adsorbed cyclic C(CHCH₃)CHCHCHCH on the CoSi₂(110) surface exposing both Co and Si was studied in detailed balance with unit sticking on r2SCAN+rVV10//rev-vdW-DF2 (remark: the same calculation in rev-vdW-DF2 missed its lab check on binding energies), where its base-10 logarithm of the desorption rate constant in s⁻¹ at 200 °C equals -7.1, its base-10 logarithm of the desorption rate constant in s⁻¹ at 300 °C equals -2.3 and its base-10 logarithm of the desorption rate constant in s⁻¹ at 400 °C equals 1.0. Within HSE06 hybrid DFT, Tc at the Al position in AlN (charge -2, spin 2, about Cs symmetry, nucleus: Al with 4 N at 1.82 to 1.91 Å, 3.01 Å from the atom with the most spin, mean of 2 alike) (remark: the isotropic part lacks core polarization) is found to have a ²⁷Al isotropic hyperfine coupling constant of 3.39 MHz and an axial part b of the aluminum-27 hyperfine interaction (A∥ = A_iso + 2b) of 0.46 MHz. A C atom (in C2H5N; bonded to 2 H and N, and to 2 Ta of the surface) of reacted SiMe2(NMe2)2 (split into C4H12NSi (on Ta), C2H5N (on Ta) and H (on Ta)) on Ta(110) (clean surface) (areal coverage of 0.81 per square nanometer) was studied in RPBE ΔSCF on r2SCAN+rVV10 geometries (remark: not checked against measurements; other products may be lower), where its EB(C 1s) + Φ(adsorbate-free surface) − EB(C 1s, C bonded to 3 H and N in SiMe2(NMe2)2 gas) equals -1.45 eV. Within PBEsol on r2SCAN geometries, Re migration by the vacancy mechanism in NbN [P-6m2] (on Nb's site, paired with a vacancy of Nb, rich limits set by the pure elements or spontaneous vacancies, ignoring other compounds) (remark: the same calculation in r2SCAN missed its lab check; diffusion in real samples may be far faster) is found to have a Nb-rich activation energy for diffusion via equilibrium vacancies of 6.73 eV and a N-rich activation energy for diffusion via equilibrium vacancies of 4.07 eV. A Zn atom (bonded to 4 O at 1.95 to 2.04 Å) in amorphous Ga-Zn-O with Ga:Zn = 2:1 (pristine structure from quench run 7) was studied in HSE06 on r2SCAN geometries (remark: such values missed their lab check; a learned potential made the glass), where its electric quadrupole interaction constant C_Q(⁶⁷Zn) equals -16.4 MHz. Within harmonic transition-state theory on r2SCAN+rVV10//rev-vdW-DF2, CF₃C(O)O(a) → CF₂C(O)O(a) + F(a) on the Rh(100) facet (remark: the same calculation in rev-vdW-DF2 missed its lab check on barriers) is found to have a lg(k_fwd/s⁻¹) at 200 °C of 0.8, a lg(k_fwd/s⁻¹) at 300 °C of 2.9, a lg(k_fwd/s⁻¹) at 400 °C of 4.4 and a log10 of the backward rate constant in site⁻¹ s⁻¹ at 300 °C and unit coverages of -1.4. The Li interstitial in ferroelectric SrBi₂Ta₂O₉ was studied in r2SCAN meta-GGA, where its distance between Li and its nearest neighbor O in the +1 charge state equals 1.75 Å. the reaction Zn(C2H5)2* + WCl5* → Zn(C2H5)2Cl* + WCl4* on W(110) was studied in r2SCAN+rVV10//rev-vdW-DF2 (remark: the same calculation in rev-vdW-DF2 missed its lab check; only an estimate, as no saddle converged; the top lies below the separated reactants or products), where its reaction barrier referenced to the separately adsorbed reactants equals 0.73 eV. Within RPBE//rev-vdW-DF2, adsorbed HI splitting into H* and I* on the Ni/Si-terminated NiSi (111) facet precovered with 6.0 I per nm² (slab cell with a surface area of 1.16 nm²) (remark: the surface itself rearranges; the layer rearranges into a higher form than its reference, and a lower one may exist) is found to have an ETS − E(separately adsorbed products) of 0.97 eV. Within HSE06 hybrid DFT, Mg on Ga's site next to interstitial Ga in β-Ga2O3 [C2/m] (charge +1, spin 1/2, on the Ga site with 6 O at a mean 2.00 Å, about C1 symmetry, nucleus: O with 2 Ga at 1.82 Å and 1 Mg at 2.05 Å, 2.92 Å from the atom with the most spin) (remark: this charge is never the stable one) is found to have a PAW-sphere p spin population of the atom of 0.068 electrons. The etch step HBr(g) → Br (on 1 Zr) + H (on 1 O) (HBr splitting its H-Br bond, starting over Zr and O) on monoclinic ZrO₂(001) carrying 7.5 bridging OH groups per nm² (A_cell = 1.07 nm²) was studied in rev-vdW-DF2//r2SCAN+rVV10 (remark: not checked against measurements), where its E(product) − E(separated reactants) equals -1.40 eV. Within r2SCAN meta-GGA, Si on Al's site in InAl3P4 [P-43m] (an ordered alloy) is found to have a Bader charge of the Si atom in charge state +1 of 2.01 e. Within HSE06 on r2SCAN+rVV10 geometries, the 8-formula-unit CaTiO₃ perovskite supercell with 1 Ba substituted for Ca and 1 Zr for Ti (one quasirandom arrangement, vanishing stress tensor, sp. gr. P1) (remark: not checked against measurements) is found to have a calculated energy gap of 4.06 eV. Within r2SCAN+rVV10, the band of the rock of CH3 bonded to N (mixed with the antisymmetric deformation of CH3 bonded to N; the highest in wavenumber of 3 such; 3 modes per cell) at the reacting site after the step Si-H* + Hf(NMe2)4 → Si-Hf(NMe2)3* + HNMe2 on 4H-SiC(0001):H (1 H per top Si) (1.0 nm² per periodic cell) (remark: the product may have lower forms) is found to have a harmonic freq. (intensity-weighted avg.) of 1273 1/cm. Ni(tmeda)(C2H5)Cl adsorbed on Ni(111) (tmeda: tetramethylethylenediamine) was studied in RPBE//rev-vdW-DF2 (remark: the same calculation in rev-vdW-DF2 missed its lab check; some starts fell apart, so it may be short-lived), where its ΔEf (vs. Ni(s), CH₄(g), NH₃(g), HCl(g), H₂(g)) equals 9.55 eV. an O vacancy near where SiO₂ meets the (1-100) face of 4H-SiC (0.4 Å into the amorphous SiO2 from interface 1, at a site bonded to 2 Si, Fermi level at the VBM of 4H-SiC, against O2 molecules) was studied in HISS (remark: one site in one model; not checked against measurements), where its defect formation energy in charge state +2 equals 4.31 eV, its defect formation energy in charge state +1 equals 5.29 eV and its defect formation energy in charge state 0 equals 5.71 eV. An O atom (bonded to 1 In and 3 Zn at 1.96 to 2.17 Å) in amorphous In-Zn-O with In:Zn = 1:2 (pristine structure from quench run 6) was studied in HSE06 on r2SCAN geometries (remark: such values missed their lab check; a learned potential made the glass), where its nuclear quadrupole coupling constant C_Q of ¹⁷O equals -1.18 MHz. Within harmonic transition-state theory on rev-vdW-DF2, the splitting of surface-bound H₂O into surface-bound OH and one hydrogen adatom on iridium (211) precovered with methylcyclopentadienyl at an areal density of 1.6 nm⁻² (slab cell with a surface area of 1.82 nm²) (remark: this method missed its lab check on clean surfaces' barriers) is found to have a lg(k_fwd/s⁻¹) at 200 °C of 8.4, a lg(k_fwd/s⁻¹) at 300 °C of 9.1, a lg(k_fwd/s⁻¹) at 400 °C of 9.6 and a log10 of the backward rate constant in site⁻¹ s⁻¹ at 300 °C and unit coverages of 2.4. Within PBEsol on r2SCAN geometries, an added Ti atom in a-SiN:H (H content 20 at.%) (EF = (E_VBM + E_CBM)/2) (remark: not checked against measurements; the glass is a bond-switching model; no lower charge was tried) is found to have a minimum-energy charge state q of 1 e. Within DD-r2SCAN, Al at the Hf position neighboring Ta at the Hf position in ordered Hf₀.₅Zr₀.₅O₂ [Pc, No. 7] (ordered alloy, lowest-energy configuration for each charge state) (remark: the supercell may bias an open shell's anisotropy; not checked against measurements) is found to have a lowest principal elastic dipole moment at charge +1 and EF = Ev (positive sign: defect expands the lattice) of -13.1 eV, a P2 (principal elastic dipole components ordered P1 ≤ P2 ≤ P3, positive = expansive), q = +1, EF = E_VBM of -10.1 eV and a maximum eigenvalue of the elastic dipole tensor Pij for q = +1 and EF = E_VBM (positive = expansive) of -2.8 eV. Within r2SCAN + T-matrix and Boltzmann transport, Ba on Si's site in diamond cubic Si [Fd-3m] (charge +1, 1 unpaired electron, Ba relaxed off the site, no free-carrier scattering, 1e20 defects/cm³) (remark: this method missed its lab check on dopants that give free carriers; leaves out scattering by the defect's spin or reorientation; rough, as an atom is too loosely held to be harmonic) is found to have a relative decrease in lattice thermal conductivity κL at 300 K of 77 % and an added lattice thermal resistivity Δ(1/κL) at 300 K of 21 m K/kW. A Si dangling bond (backed by three Si, a centre of the Pb family) with added OH near the interface of SiO₂/Si₀.₇₅Ge₀.₂₅(110) interface with the Si₀.₇₅Ge₀.₂₅ strained to Si (0.8 Å from interface 2 on the Si₀.₇₅Ge₀.₂₅ side) was studied in r2SCAN meta-GGA (remark: one site in one model; the site was built around H, so may be tight; a lower structure may be missing; not checked against measurements), where its passivation reaction energy (exothermic negative), exchanging atoms with O₂ and H₂ gas molecules, Fermi level at mid-gap of Si₀.₇₅Ge₀.₂₅ equals -3.94 eV and its H₂O-based passivation reaction energy with 1/2 H₂ by-product (negative if exothermic), Fermi energy at mid-gap of Si₀.₇₅Ge₀.₂₅ equals -1.46 eV. Within r2SCAN ΔSCF, an O atom (bonded to 4 Hf at 2.08 to 2.30 Å; 3.8 Å from the defect's centre; 4.1 Å into the monoclinic HfO2(010) from the electrode's outer plane) at interstitial N (1.2 Å outside the electrode's outer plane) in a stack of Pt(111)/monoclinic HfO₂(010)/Pt(111) stack (remark: atoms' shifts narrowly missed their lab check; one small model of the interface; the shift's zero is unsure by a few tenths of an eV) is found to have an O 1s core-level shift relative to the mean binding energy 3 to 5.5 Å from the metal in defect-free monoclinic HfO₂(010) of 0.19 eV. Within HSE06 hybrid DFT, Al at the Ti position neighboring the H interstitial in anatase TiO₂ (charge +1, spin 1/2, about Cs symmetry, nucleus: O with 1 Al at 1.92 Å and 2 Ti at 2.08 to 2.35 Å, with the most spin) (remark: a lower, rearranged state exists) is found to have a ¹⁷O A-tensor eigenvalue of smallest magnitude of 76.8 MHz, a principal component of A(¹⁷O) with the second-largest magnitude of 78.5 MHz, a ¹⁷O A-tensor eigenvalue of largest magnitude of -312 MHz and a core-polarization contribution to the ¹⁷O isotropic hyperfine coupling constant of 111 MHz.